Simulation summary

DFT-r2SCAN gives Ge1 La1 S3 in P2₁/c, #14 an average LO phonon energy of 29 meV.
DFT-r2SCAN predicts that BaSr3Si2 in Pmc21 has an average LO phonon energy of 23 meV.
r2SCAN+rVV10 and r2SCAN gives 2H-GaS an average LO phonon energy of 43 meV.
DFT-r2SCAN predicts that O4 Ti1 Zr1 in P2/c, #13 has an average LO phonon energy of 82 meV.
DFT-r2SCAN predicts that LiCaN in Pnma has an average LO phonon energy of 65 meV.
DFT-r2SCAN gives H3 Li1 O6 Se2 in Pc, #7 an average LO phonon energy of 69 meV.
DFT-r2SCAN gives Y2ZrO5 in Pnma an average LO phonon energy of 76 meV.
DFT-r2SCAN predicts that O9 P2 Sn4 in P2₁/c, #14 has an average LO phonon energy of 48 meV.
DFT-r2SCAN gives BaSn3O4 in P-62c an average LO phonon energy of 46 meV.
DFT-r2SCAN predicts that As1 Ga1 O4 in C222₁, #20 has an average LO phonon energy of 64 meV.
DFT-r2SCAN gives Ba1 La2 O5 Zn1 in I4/mcm, #140 an average LO phonon energy of 55 meV.
DFT-r2SCAN gives As4 Ge1 Sn1 Zn2 in I-4, #82 an average LO phonon energy of 30 meV.